{"compound": "HgCd₄SSe₄", "space_group": "R3m", "method": "r2SCAN+rVV10", "directional harmonic mean hole mass ⟨1/mh*⟩⁻¹ [mₑ]": 0.172}
{"compound": "Ba₄OSe₃", "space_group": "R3̄m", "method": "DFT-LDA", "directional harmonic mean hole mass ⟨1/mh*⟩⁻¹ [mₑ]": 0.508}
{"compound": "BeZn3Hg2S5Se", "space_group": "Cm", "method": "DFT (PBEsol)", "directional harmonic mean hole mass ⟨1/mh*⟩⁻¹ [mₑ]": 0.307, "polycrystalline shear modulus in the Voigt-Reuss-Hill approximation [GPa]": 27.07, "polycrystalline Young's modulus (Hill) [GPa]": 71.82, "Poisson's ratio νH in the Hill approximation": 0.327, "vL (polycrystal) [km s⁻¹]": 4.304}
{"compound": "TiAuAl", "space_group": "F4̄3m", "method": "DFT-LDA", "remark": "doubtful", "directional harmonic mean hole mass ⟨1/mh*⟩⁻¹ [mₑ]": 0.367}
{"compound": "Cs₃RbCa₄As₂Sb₂", "space_group": "I4mm", "method": "r2SCAN+SOC", "remark": "doubtful", "directional harmonic mean hole mass ⟨1/mh*⟩⁻¹ [mₑ]": 1.471}
{"compound": "RbCd₂BO₃BrCl", "space_group": "R3", "method": "DFT (PBEsol)", "directional harmonic mean hole mass ⟨1/mh*⟩⁻¹ [mₑ]": 2.128, "polycrystalline shear modulus in the Voigt-Reuss-Hill approximation [GPa]": 8.16, "polycrystalline Young's modulus (Hill) [GPa]": 21.93, "maximum zone-centre vibrational frequency of the computational cell [1/cm]": 1229, "mixing enthalpy with respect to R32 RbCd₂BO₃Br₂ and R32 RbCd₂BO₃Cl₂ [meV/atom]": -0.336, "Poisson's ratio νH in the Hill approximation": 0.343}
{"compound": "Hf₂PtS₂Se₄", "space_group": "P3m1", "method": "DFT-LDA", "remark": "doubtful: the gap is so narrow that the bands may be inverted", "directional harmonic mean hole mass ⟨1/mh*⟩⁻¹ [mₑ]": 0.737}
{"compound": "MgCu₂Se₂", "space_group": "P3̄m1", "method": "GAM", "directional harmonic mean hole mass ⟨1/mh*⟩⁻¹ [mₑ]": 0.719, "polycrystalline shear modulus in the Voigt-Reuss-Hill approximation [GPa]": 24.70, "polycrystalline Young's modulus (Hill) [GPa]": 63.89, "C11 [GPa]": 79.22, "C12 [GPa]": 39.29}
{"compound": "MgCd₂ZnTe₄", "space_group": "Pmm2", "method": "vdW-DF-cx", "directional harmonic mean hole mass ⟨1/mh*⟩⁻¹ [mₑ]": 0.244}
{"compound": "BaSrBiI", "space_group": "R3m", "method": "optB88-vdW", "directional harmonic mean hole mass ⟨1/mh*⟩⁻¹ [mₑ]": 0.391, "polycrystalline shear modulus in the Voigt-Reuss-Hill approximation [GPa]": 13.05, "polycrystalline Young's modulus (Hill) [GPa]": 32.77, "C11 [GPa]": 42.42, "C12 [GPa]": 13.78}
{"compound": "Ga₂Al₅InN₈", "space_group": "Pm", "method": "optB86b-vdW", "directional harmonic mean hole mass ⟨1/mh*⟩⁻¹ [mₑ]": 0.715}
{"compound": "LaLiOSe", "space_group": "P4/nmm", "method": "MS1", "directional harmonic mean hole mass ⟨1/mh*⟩⁻¹ [mₑ]": 0.671}
{"compound": "CaPb4Se5", "space_group": "I4/m", "method": "r2SCAN meta-GGA", "directional harmonic mean hole mass ⟨1/mh*⟩⁻¹ [mₑ]": 0.296, "maximum zone-centre vibrational frequency of the computational cell [1/cm]": 175.5}
{"compound": "SnZrBr₆", "space_group": "R3̄", "method": "r2SCAN meta-GGA", "remark": "doubtful", "directional harmonic mean hole mass ⟨1/mh*⟩⁻¹ [mₑ]": 1.292}
{"compound": "YAlCO", "space_group": "P63mc", "method": "DFT (PBEsol)", "directional harmonic mean hole mass ⟨1/mh*⟩⁻¹ [mₑ]": 0.637, "polycrystalline shear modulus in the Voigt-Reuss-Hill approximation [GPa]": 103.2, "polycrystalline Young's modulus (Hill) [GPa]": 255.3, "C11 [GPa]": 300.1, "C12 [GPa]": 80.85}
{"compound": "Sr₂CdO₃", "space_group": "Imm2", "method": "r2SCAN meta-GGA", "remark": "doubtful", "directional harmonic mean hole mass ⟨1/mh*⟩⁻¹ [mₑ]": 1.332}
{"compound": "GaSc₂AlN₄", "space_group": "Cm", "method": "r2SCAN meta-GGA", "directional harmonic mean hole mass ⟨1/mh*⟩⁻¹ [mₑ]": 0.463, "maximum zone-centre vibrational frequency of the computational cell [1/cm]": 706.2, "mixing enthalpy with respect to C2/m GaAl₃N₄ and C2/m GaSc₃N₄ [meV/atom]": 58.34}
{"compound": "NaIn₃P₂Te₂", "space_group": "P4̄m2", "method": "r2SCAN meta-GGA", "directional harmonic mean hole mass ⟨1/mh*⟩⁻¹ [mₑ]": 0.880}
{"compound": "Al₅P₂As₃", "space_group": "I4̄m2", "method": "DFT (PBEsol)", "directional harmonic mean hole mass ⟨1/mh*⟩⁻¹ [mₑ]": 0.297, "polycrystalline shear modulus in the Voigt-Reuss-Hill approximation [GPa]": 41.87, "polycrystalline Young's modulus (Hill) [GPa]": 106.5, "C11 [GPa]": 142.3, "C12 [GPa]": 32.85}
{"compound": "Cs₃RbK₂Au₃Cl₃", "space_group": "Cm", "method": "DFT (PBEsol)", "remark": "doubtful", "directional harmonic mean hole mass ⟨1/mh*⟩⁻¹ [mₑ]": 3.409}
{"compound": "Mg₂AgInS₄", "space_group": "I4̄2m", "method": "DFT (PBEsol)", "directional harmonic mean hole mass ⟨1/mh*⟩⁻¹ [mₑ]": 0.521, "polycrystalline shear modulus in the Voigt-Reuss-Hill approximation [GPa]": 16.70, "polycrystalline Young's modulus (Hill) [GPa]": 45.83, "C11 [GPa]": 73.74, "C12 [GPa]": 55.29}
{"compound": "Na2PdO2", "space_group": "Cmc21", "method": "r2SCAN+D3(BJ)-ATM", "remark": "doubtful", "directional harmonic mean hole mass ⟨1/mh*⟩⁻¹ [mₑ]": 2.684}
{"compound": "Cs₄Ca₄SbPAs₂", "space_group": "I4mm", "method": "DFT (PBEsol)", "remark": "doubtful", "directional harmonic mean hole mass ⟨1/mh*⟩⁻¹ [mₑ]": 1.120}
{"compound": "InAlBSb₃", "space_group": "Pmn2₁", "method": "r2SCAN meta-GGA", "directional harmonic mean hole mass ⟨1/mh*⟩⁻¹ [mₑ]": 0.085}